orthorhombic Ca2As (Cmcm) | r2SCAN+rVV10 | net moment: 0.00 μB/atom